- neutral Ge–Si bond hydrolysis in GeH2F–SiH3 (SiGe cluster model) in water, 3 further explicit waters, in pure water, direct path with no adduct: B3LYP-D4/C-PCM (remark: this method missed its lab check; ωB97M-V's barriers for Ge and SiGe are far above those from measured etch rates) G(top) − G(bottom) at 25 °C for the two points that set the ωB97M-V barrier 177.0 kJ/mol
- Co(CH2CHCH2)(CO)3* → Co(CH2CHCH)(CO)3* + H* on the Si-terminated CoSi2(111) surface with 2.7 N(CH3)2/nm² preadsorbed, 1.49 nm² cell: r²SCAN+rVV10//rev-vdW-DF2 (remark: the same calculation in rev-vdW-DF2 missed its lab check on clean surfaces' barriers) transition-state energy relative to the adsorbed reactant 0.21 eV
- TaNCl2* + CH3* formation from Ta(CH3)NCl2* on the (10-11) plane of ε-TaN with a terminating N layer: rev-vdW-DF2 (remark: this method missed its lab check; an earlier saddle may be higher) transition-state energy relative to the adsorbed reactant 0.49 eV
- theta-Al2O3, oxygen divacancy, charge +1, spin 1/2, on the O site with 3 Al at a mean 1.83 Å and the O site with 3 Al at a mean 1.79 Å, about C1 symmetry, nucleus: Al with 3 O at 1.77 to 1.82 Å, 2.62 Å from the atom with the most spin: PBEsol on HSE06 geometries (remark: this charge is never the stable one) aluminum-27 nuclear quadrupole coupling eQV_zz/h 9.58 MHz, Voronoi spin population of the atom 0.085 electrons
- gaseous PFCl, name: chlorofluorophosphorus: binary-encounter-Bethe (BEB) theory on G0W0 levels//ωB97X-D3(BJ) (remark: not checked against measurements) total electron impact ionisation cross-section at 10 eV 0.0875 Å², total electron impact ionisation cross-section at 12 eV 0.275 Å², total electron impact ionisation cross-section at 15 eV 1.05 Å², total electron impact ionisation cross-section at 20 eV 2.64 Å², total electron impact ionisation cross-section at 30 eV 5.05 Å², total electron impact ionisation cross-section at 50 eV 7.08 Å²
- HfO2 (Pca21), C on O's site next to Si on Hf's site, charge +4, at a 4-fold site of O, C1 symmetry, local vibrational mode: the 5th highest of 5: DFT (r2SCAN) (remark: its lab check passed, but had no case like this; may lie within the host's longitudinal optical band) Δω_harm (¹²C→¹³C at defect C) -3.9 cm-1, Δω_harm (²⁸Si→³⁰Si at defect Si) -0.9 cm-1, ¹⁶O → ¹⁸O isotope shift of the harmonic frequency for an O atom 1.68 Å from the defect Si atom -15.2 cm-1
- Mo(N(CH3)2)4 adsorbed on Si-terminated tetragonal MoSi2(112): rev-vdW-DF2 (remark: this method missed its lab check; some starts fell apart, so it may be short-lived) binding energy to the surface (negative if bound) -3.15 eV, formation energy relative to Mo(s), CH4(g), NH3(g) and H2(g) 6.05 eV
- Sn atom inserted into amorphous Zr2Al2O7, charge 0, mean over cells' lowest sites: r²SCAN+rVV10 on r²SCAN geometries (remark: not checked against measurements; a learned potential made the glass; charge or spin leaves the guest in some cells) E_sol vs. bulk Sn 2.83 eV, solution energy relative to an isolated Sn atom -0.56 eV
- Si (Fd-3m), interstitial Ti at the perfect screw dislocation, Burgers vector 1/2⟨110⟩, line along ⟨110⟩, core structure: glide set, reconstructed with a double period, one defect per 15.4 Å of line: DFT (r2SCAN) (remark: this method missed its lab check) binding energy to the dislocation (positive = attractive) at a Fermi level 0.21 eV above the VBM 0.49 eV, binding energy to the dislocation (positive = attractive) at a Fermi level 0.57 eV above the VBM 0.75 eV
- anatase TiO2 (I41/amd) with Hf on 6.25% of the Ti sites (1.8×10²¹ cm⁻³), periodic array of neutral dopants, at the undoped r2SCAN lattice, no spin-orbit coupling: TASK on r²SCAN geometries (remark: the same calculation in HSE06 missed its lab check) computed bandgap shift upon doping, measured between the host-like band edges 0.059 eV
- trigonal Al3Ni2 (No. 164), F at an interstitial site, under 1 bar of F2, if no compound forms: DFT (r2SCAN) (remark: not checked against measurements; beyond the dilute limit, so only a formal value) common logarithm of the equilibrium F-to-host atom ratio in solid solution at 100 °C 30.9, common logarithm of the equilibrium F-to-host atom ratio in solid solution at 400 °C 15.4, common logarithm of the equilibrium F-to-host atom ratio in solid solution at 800 °C 8.3
- uncovered (111) face of rhodium, band of the in-plane vibration of H bonded to three Rh (one mode per cell) at the reacting site before the step C5H5* + H* → CpH (earlier: CpH dissociates at a bond to H), 1.0 nm² cell: r²SCAN+rVV10 (remark: such values missed their lab check in r2SCAN+rVV10) vibrational frequency in the harmonic approximation 768 cm-1, vibrational wavenumber in the harmonic approximation with hydrogen exchanged for deuterium 544 cm-1